Ni6ZnAl8 (R-3), Cd-on-Al substitution (11-fold site), 1 in every 16 substituted by optB86b-vdW → electronic density of states near the Fermi level (within about 0.4 eV) 0.353 states/eV per atom
Sn3Se4 (C2/m), (110)-oriented surface, slab thickness = 3.8 Å by HSE06 → ionization energy 5.46 eV
BaGeAs2 (I-42d), (110)-oriented surface, slab thickness = 15.8 Å by GAM → computed bandgap energy 0.68 eV
Ti5MnRh4 (P4/mmm), (101)-oriented surface, slab thickness = 11.6 Å by PBEsol → average nearest-neighbor distance 2.528 Å, height difference between the highest and lowest nuclei in the film 11.04 Å, separation of the closest pair of atoms 2.297 Å
BeZnTe2 (Cm) by LDA → orientationally averaged effective hole mass (harmonic average) 0.250 mₑ
BaV2F6 (P-31m), (10-11) surface, 14.3 Å film by HSE06 (remark: not the ground state) → electron affinity 1.38 eV
SnGeTe2 (Fdd2) by PBEsol → volume 28.9 Å3/atom
SrLaPd2As2 (P-3m1) by HSE06 (remark: doubtful) → electronic density of states near the Fermi level (within about 0.4 eV) 0.224 states/eV per atom
Cd8S5SeTe2 (Pmm2), Cu-on-Cd substitution (site 1 of 6), 1 in every 16 substituted by HSE06 → computed largest eigenvalue gap in the neighborhood of the Fermi level 1.125 eV, computed gap between the highest occupied and lowest unoccupied levels 0.000 eV
ordered Ga0.4Al0.6As (C2), neutral Al vacancy (site 2 of 2), supercell size: 40 atoms, reference: pure elements by r2SCAN → formation enthalpy 4.47 eV
V6Mo (C2/m), (100)-oriented surface, slab thickness = 17.8 Å by HSE06 → electronic density of states near the Fermi level (within about 0.2 eV) 0.959 states/eV per atom
Nb2Cu, (101) surface slab, film thickness ~8 Å by PBEsol → electronic density of states near the Fermi level (within about 0.2 eV) 1.262 states/eV per atom
MgAg2Cu (I-4m2) by PET-OMat-S (machine-learned potential) → volume 16.4 Å3/atom
ScIn3AlN5 (Imm2), (100) surface, 3.4 Å film by HSE03 → ionization energy 4.95 eV
Zr3AlC2 MAX phase, In-on-Al substitution, 1 in every 6 substituted by HSE06 → substitutional energy -0.23 eV
In5AlN3P3 (P3m1), neutral In on the P site (site 3 of 3), supercell size: 36 atoms, reference: pure elements by PBEsol → formation enthalpy 3.54 eV
BaRuPtO6 (P312) by HSE06 → maximum local spin moment 1.502 Bohr magnetons
InGaS2Se (Cm), Br-on-S substitution (next to 1 Ga and 2 In), 1 in every 12 substituted by r2SCAN → substitutional energy 1.47 eV
Cs2Cu3HfF12 (R-3m), neutral F self-interstitial, 36 atoms/cell by HSE06 (remark: not the ground state) → computed gap between the highest occupied and lowest unoccupied levels 0.073 eV, net magnetic moment of the simulation cell (spin only) 7 Bohr magnetons, maximum local spin moment 1.121 Bohr magnetons
Ca4BiSb3O14 (C2/m) by SOGGA11 → enthalpy of formation -1.66 eV atom⁻¹
BaAl2S4 (I422), (100)-oriented surface, slab thickness = 15.3 Å by r2SCAN+D4 → electron affinity 2.52 eV
Zr2PbO2 (I4/mmm), neutral Pb vacancy, 25-atom cell by r2SCAN → mean radial displacement of the defect's first coordination shell (positive outward) -0.046 Å, largest displacement magnitude among host-lattice atoms 0.147 Å
Pd5Au2Cu (Pbam), neutral Au on the Cu site, supercell size: 32 atoms, reference: pure elements by HSE06 (remark: doubtful: it includes the strain energy of another functional's geometry) → formation enthalpy 0.30 eV
BaNi2Ga2 (I4/mmm), neutral B interstitial, supercell size: 25 atoms, reference: pure elements by HSE06 (remark: doubtful: it includes the strain energy of another functional's geometry) → formation enthalpy 0.10 eV
Ag3Al (C2/c), (001)-oriented surface, slab thickness = 7.0 Å by r2SCAN → average nearest-neighbor distance 2.782 Å, height difference between the highest and lowest nuclei in the film 4.964 Å, separation of the closest pair of atoms 2.737 Å
Nb3Au2 (I4/mmm), Cr-on-Au substitution, 1 in every 10 substituted by r2SCAN → electronic density of states near the Fermi level (within about 0.4 eV) 0.642 states/eV per atom, spin polarization near the Fermi level 1.33 %, net magnetic moment of the simulation cell (spin only) 4.151 Bohr magnetons, maximum local spin moment 3.774 Bohr magnetons
Sc2AsSe (P4/mmm), neutral As on the Sc site (next to 4 As and 2 Se), 32 atoms/cell by PBEsol → electronic density of states near the Fermi level (within about 0.4 eV) 0.393 states/eV per atom
SnGe5Se3Te3 (Cm), In-on-Ge substitution (site 2 of 5), doped with 10% indium by HSE06 → computed largest eigenvalue gap in the neighborhood of the Fermi level 0.320 eV, computed gap between the highest occupied and lowest unoccupied levels 0.000 eV
V6CrGe (Pm-3), neutral vanadium vacancy, supercell size: 32 atoms, reference: pure elements by r2SCAN → formation enthalpy 3.13 eV
Mo4Se3Te5 (Pm), I substituting for Se (site 3 of 3), 1 in 6 by rev-vdW-DF2 → computed largest eigenvalue gap in the neighborhood of the Fermi level 0.577 eV, computed gap between the highest occupied and lowest unoccupied levels 0.000 eV
MoRu4Ni3 (Pmm2) by r2SCAN → computed bandgap energy 0.00 eV
Cu2HgGeSe2Te2 (Fmm2), (110) surface, 6.0 Å film by HSE12 → computed minimum direct band gap 1.595 eV